First-principles data

At the transition-state theory on HSE06-D3(BJ)//r²SCAN+rVV10 level, the reaction O-H* + HfCp(NMe2)3 → O-Hf(C5H5)(NMe2)2* + HNMe2 (HfCp(NMe2)3 = (cyclopentadienyl)tris(dimethylamido)hafnium) on hydroxylated wurtzite ZnO(0001), with 5.6 bridging OH per nm² (1.08 nm² cell, gas at 10 Pa) (remark: r2SCAN+rVV10 missed its lab check on sticking probabilities; a lower path may exist; a lower, reacted state exists; other bonds change too; the polar slab has an unscreened field) shows a log10 of the reverse rate constant in s⁻¹ (250 °C) of 8.9 and a log10 of the reaction probability per collision (250 °C) of 0.0.
At the transition-state theory on HSE06-D3(BJ)//r²SCAN+rVV10 level, the reaction C4H11O3Si* + H2 → Si(nBu)(OH)3 + H* at a full inhibitor layer of butyltrihydroxysilane (bound by Si(nBu)(OH)3 → SiC4H11O3* + H*; 2.8 per nm²) on methylated a-SiO2 representing SiOCH, with surface densities of 2.8 nm⁻² for Si-CH3 and 1.4 nm⁻² for OH (cell footprint 1.45 nm², gas pressure set to 10 Pa) (remark: r2SCAN+rVV10 missed its lab check on layers' densities and losses; one patch of a glass that a learned potential made; the slab may have a lower form) shows a Arrhenius activation energy of the reaction from the adsorbed state (250 °C) of 2.59 eV, a log10 of the rate constant of the reaction from the adsorbed state in s⁻¹ (250 °C) of -14.9, a log10 of the reverse rate constant in s⁻¹ (250 °C) of 1.3, a Arrhenius activation energy of desorption of the gaseous product (250 °C) of 0.86 eV, a log10 of the rate constant of desorption of the gaseous product in s⁻¹ (250 °C) of 10.3 and a log10 of the reaction probability per collision (250 °C) of -27.2.
According to transition-state theory on rev-vdW-DF2//r²SCAN+rVV10, the reaction [C2H3O2]* + Mo(CO)6 → [C2H3O2]Mo(CO)5* + CO at a full inhibitor layer of acetic acid (bound by AcOH → C2H3O2* + ½ H2; 5.6 per nm²), less one molecule per cell, on clean (100) surface of TiN (cell footprint 1.78 nm², gas pressure set to 10 Pa) (remark: not checked against measurements; an upper limit; other bonds change too; with estimated vibrations) has a log10 of the reverse rate constant in s⁻¹ (250 °C) of 9.6.
According to transition-state theory on rev-vdW-DF2//r²SCAN+rVV10, the reaction Mo(C6H6)(C6H6·H)* + H2 → MoH(C6H6)(C6H6·H)* + H* (with that H on an atom that held the fragment) on amorphous Ta2O5 with an OH density of 4.7 nm⁻² and an adsorbed O-Mo(C6H6)(C6H6·H)* left by O-H* + Mo(C6H6)2 (cell footprint 1.27 nm², gas pressure set to 10 Pa) (remark: not checked against measurements; a by-product's leaving isn't counted; a lower path may exist; a product has no bond to the surface, and might desorb; one patch of a glass that a learned potential made; other bonds change too; the product can fall back, so it assumes a further step that takes 1 s; the slab has a lower form; with estimated vibrations) has a log10 of the net rate per site in s⁻¹, ignoring competing reactions (150 °C) of -11.9, a log10 of the net rate per site in s⁻¹, ignoring competing reactions (250 °C) of -11.2, a log10 of the net rate per site in s⁻¹, ignoring competing reactions (350 °C) of -11.1 and a log10 of the net rate per site in s⁻¹, ignoring competing reactions (450 °C) of -10.9.
According to HSE06-D3(BJ)//r²SCAN+rVV10, the reaction O-[C3H9Si]* + Y(MeCp)3 → O-Y(MeCp)2* + [C3H9Si]MeCp (Y(MeCp)3 = tris(methylcyclopentadienyl)yttrium) at a full inhibitor layer of (dimethylamino)trimethylsilane (bound by SiMe3(NMe2) + H* → SiC3H9* + C2H7N; 2.5 per nm²), less one molecule per cell, on amorphous HfO2 with 6.7 OH per nm² (1.19 nm² cell) (remark: not checked against measurements; one patch of a glass that a learned potential made) has a reaction energy (from the separated reactants to the adsorbed products) of 0.15 eV and a reaction energy (from the separated reactants to the separated products) of 0.94 eV.
At the transition-state theory on rev-vdW-DF2//r²SCAN+rVV10 level, the reaction [C5HF6O2]* + Ru(tmm)(CO)3 → [C5HF6O2]Ru(tmm)(CO)2* + CO (Ru(tmm)(CO)3 = tricarbonyl(trimethylenemethane)ruthenium) at a full inhibitor layer of hexafluoroacetylacetone (enol) (bound by Hhfac → C5HO2F6* + ½ H2; 2.5 per nm²) on bare Ru(0001) (1.57 nm² cell, gas at 10 Pa) (remark: not checked against measurements; from a constrained structure, not a true saddle; the final products' energy is unknown; with estimated vibrations) shows a log10 of the net rate per site in s⁻¹, ignoring competing reactions (150 °C) of -31.5, a log10 of the net rate per site in s⁻¹, ignoring competing reactions (250 °C) of -25.8 and a log10 of the net rate per site in s⁻¹, ignoring competing reactions (350 °C) of -21.8.
According to transition-state theory on r²SCAN+rVV10, the reaction Ru(EtCp)* + H2 → RuH(EtCp)* + H* (with that H on an atom that held the fragment) on β-Si3N4(0001) with 6.0 OH and 6.0 NH per nm², carrying the product of O-H* + Ru(EtCp)(NC4H4) → O-Ru(EtCp)* + pyrrole (cell footprint 1.50 nm², gas pressure set to 10 Pa) (remark: not checked against measurements; the product can fall back, so it assumes a further step that takes 1 s; the slab has a lower form) has a log10 of the net rate per site in s⁻¹, ignoring competing reactions (150 °C) of -10.2, a log10 of the net rate per site in s⁻¹, ignoring competing reactions (250 °C) of -10.4, a log10 of the net rate per site in s⁻¹, ignoring competing reactions (350 °C) of -10.5 and a log10 of the net rate per site in s⁻¹, ignoring competing reactions (450 °C) of -10.6.
At the transition-state theory on rev-vdW-DF2//r²SCAN+rVV10 level, the reaction Ru(tmm)(CO)3 → Ru(tmm)(CO)2* + CO (Ru(tmm)(CO)3 = tricarbonyl(trimethylenemethane)ruthenium) on GaN(0001) with 3/4 ML OH and 1/4 ML H2O on the top-layer Ga atoms (cell footprint 1.05 nm², gas pressure set to 10 Pa) (remark: this method missed its lab check on sticking probabilities; the polar slab has an unscreened field; the slab has a lower form) shows a Arrhenius activation energy of the reaction from the adsorbed state (250 °C) of 1.70 eV, a log10 of the rate constant of the reaction from the adsorbed state in s⁻¹ (250 °C) of -3.3, a log10 of the reverse rate constant in s⁻¹ (250 °C) of 9.0 and a log10 of the reaction probability per collision (250 °C) of -17.3.
At the transition-state theory on r²SCAN+rVV10 level, the reaction C8H17S* + H2 → OctSH + H* at a full inhibitor layer of 1-octanethiol (bound by OctSH + OH* → C8H17S* + H2O; 4.5 per nm²) on amorphous Al2O3 with 7.2 OH per nm² (1.11 nm² cell, gas at 10 Pa) (remark: this method missed its lab check on layers' densities and losses; one patch of a glass that a learned potential made; the slab has a lower form) shows a Arrhenius activation energy of the reaction from the adsorbed state (250 °C) of 1.39 eV, a log10 of the prefactor of the reaction from the adsorbed state in s⁻¹ (250 °C) of 11.5, a log10 of the rate constant of the reaction from the adsorbed state in s⁻¹ (250 °C) of -1.9, a log10 of the reverse rate constant in s⁻¹ (250 °C) of 6.6, a Arrhenius activation energy of desorption of the gaseous product (250 °C) of 0.90 eV and a log10 of the prefactor of desorption of the gaseous product in s⁻¹ (250 °C) of 19.3.
According to optB88-vdW//r²SCAN+rVV10, triisobutylaluminium adsorbed on a full inhibitor layer of aniline (bound by aniline → C6H6N* + ½ H2; 2.7 per nm²), less one molecule per cell, on clean W(110) (surface cell area 1.48 nm²) (remark: not checked against measurements) has a molecular adsorption energy (negative if bound) of -1.82 eV.
At the transition-state theory on rev-vdW-DF2//r²SCAN+rVV10 level, the reaction Ru(acac)2(CO)2 → C12H13O6Ru* + H* (by C-H scission; Ru(acac)2(CO)2 = bis(acetylacetonato)dicarbonylruthenium) on clean Co(0001) (cell footprint 1.47 nm², gas pressure set to 10 Pa) (remark: this method missed its lab check on sticking probabilities; a higher saddle may lie on the way; an unconfirmed saddle; from a constrained structure, not a true saddle) shows a log10 of the reverse rate constant in s⁻¹ (250 °C) of 7.4 and a log10 of the reaction probability per collision (250 °C) of 0.0.
According to optB88-vdW//r²SCAN+rVV10, the reaction MoO2Cl2 → MoO2Cl* + Cl* at a full inhibitor layer of acetic acid (bound by AcOH → C2H3O2* + ½ H2; 7.2 per nm²) on clean Pt(111) (surface cell area 1.67 nm²) (remark: not checked against measurements; includes a rearrangement of the surface; the inhibitors move aside, over an unknown barrier) has a reaction energy (from the separated reactants to the adsorbed products) of -0.66 eV.
According to transition-state theory on ωB97M-V//r²SCAN+rVV10, the reaction Si-H* + Hf(OiPr)4 → Si-OiPr* + HfH(OiPr)3 (Hf(OiPr)4 = tetraisopropoxohafnium) on Si(100) (2×1) reconstructed surface with every dimer atom capped by one H (cell footprint 2.36 nm², gas pressure set to 10 Pa) (remark: r2SCAN+rVV10 missed its lab check on sticking probabilities) has a log10 of the net rate per site in s⁻¹, ignoring competing reactions (150 °C) of -5.4, a log10 of the net rate per site in s⁻¹, ignoring competing reactions (250 °C) of -5.1, a log10 of the net rate per site in s⁻¹, ignoring competing reactions (350 °C) of -4.9 and a log10 of the net rate per site in s⁻¹, ignoring competing reactions (450 °C) of -4.7.
According to r²SCAN+rVV10, the reaction [C5H4N]H* + Ru(EtCp)2 → [C5H4N]Ru(EtCp)* + EtCpH (Ru(EtCp)2 = bis(ethylcyclopentadienyl)ruthenium) at a full inhibitor layer of pyridine (bound by pyridine → C5H4N* + H*; 2.0 per nm²) on amorphous MoO3 with 4.1 OH/nm² (model of the native oxide on Mo) (surface cell area 1.46 nm²) (remark: not checked against measurements; a structure isn't fully relaxed; one patch of a glass that a learned potential made) has a reaction energy (from the separated reactants to the adsorbed products) of 0.42 eV.
According to transition-state theory on optB88-vdW//r²SCAN+rVV10, bis(ethylcyclopentadienyl)ruthenium adsorbed on a full inhibitor layer of butanethiol (bound by BuSH → C4H9S* + ½ H2; 5.0 per nm²), less one molecule per cell, on Mo(110) surface covered by half a monolayer of oxygen on triply coordinated sites in a (2×1) pattern (surface cell area 1.82 nm²) (remark: not checked against measurements; a better pose may have been missed; the reference layer relaxed to a lower form; with estimated vibrations) has a log10 of the rate constant of molecular desorption in s⁻¹ (150 °C) of 9.5, a log10 of the rate constant of molecular desorption in s⁻¹ (250 °C) of 11.2 and a log10 of the rate constant of molecular desorption in s⁻¹ (350 °C) of 12.3.
According to transition-state theory on rev-vdW-DF2//r²SCAN+rVV10, the reaction [CHO2]* + Ru(tmm)(CO)3 → [CHO2]Ru(tmm)(CO)2* + CO (Ru(tmm)(CO)3 = tricarbonyl(trimethylenemethane)ruthenium) at a full inhibitor layer of HCOOH (bound by HCOOH → CHO2* + ½ H2; 6.7 per nm²) on clean Cu(111) (cell footprint 1.48 nm², gas pressure set to 10 Pa) (remark: not checked against measurements; with estimated vibrations) has a Arrhenius activation energy of desorption of the gaseous product (250 °C) of 0.19 eV and a log10 of the rate constant of desorption of the gaseous product in s⁻¹ (250 °C) of 12.7.
At the transition-state theory on HSE06-D3(BJ)//r²SCAN+rVV10 level, the reaction O-H* + HfCl4 → O-HfCl3* + HCl on hydroxylated rutile SnO2(110) surface, terminal OH density 4.7 nm⁻² and bridging OH density 4.7 nm⁻² (cell footprint 1.29 nm², gas pressure set to 10 Pa) (remark: r2SCAN+rVV10 missed its lab check on sticking probabilities; sensitive to the slab's thickness) shows a log10 of the net rate per site in s⁻¹, ignoring competing reactions (150 °C) of 2.5, a log10 of the net rate per site in s⁻¹, ignoring competing reactions (250 °C) of 3.9, a log10 of the net rate per site in s⁻¹, ignoring competing reactions (350 °C) of 4.1 and a log10 of the net rate per site in s⁻¹, ignoring competing reactions (450 °C) of 4.0.
According to transition-state theory on r²SCAN+rVV10, the reaction Ge-H* + SnCl4 → Ge-SnCl3* + HCl on Ge(100)-(2×1), with one H on each dimer atom (1.28 nm² cell, gas at 10 Pa) (remark: this method missed its lab check on sticking probabilities; an approximate top, which may be no true saddle) has a log10 of the net rate per site in s⁻¹, ignoring competing reactions (150 °C) of -7.4, a log10 of the net rate per site in s⁻¹, ignoring competing reactions (250 °C) of -5.8, a log10 of the net rate per site in s⁻¹, ignoring competing reactions (350 °C) of -4.7 and a log10 of the net rate per site in s⁻¹, ignoring competing reactions (450 °C) of -3.9.
According to transition-state theory on optB88-vdW//r²SCAN+rVV10, the reaction MoO2Cl2 → MoO2Cl* + Cl* at a full inhibitor layer of bis(dimethylamino)dimethylsilane (bound by SiMe2(NMe2)2 → SiC4H12N* + C2H6N*; 1.3 per nm²), less one molecule per cell, on bare cubic TaN(100), distorted (1.54 nm² cell, gas at 10 Pa) (remark: not checked against measurements; its electronic state is in doubt; other bonds change too; the ideal slab's distortion is peculiar to this cell; with estimated vibrations) has a log10 of the reverse rate constant in s⁻¹ (400 °C) of 3.4.
According to transition-state theory on optB88-vdW//r²SCAN+rVV10, MoO2Cl2 adsorbed on a full inhibitor layer of (dimethylamino)trimethylsilane (bound by SiMe3(NMe2) + H* → SiC3H9* + C2H7N; 3.3 per nm²) on Si0.5Ge0.5(100) with OH on each dimer's Si and H on its Ge, on alternate sides of the row (surface cell area 1.22 nm²) (remark: not checked against measurements; one random arrangement of the alloy; with estimated vibrations) has a log10 of the rate constant of molecular desorption in s⁻¹ (250 °C) of 12.6.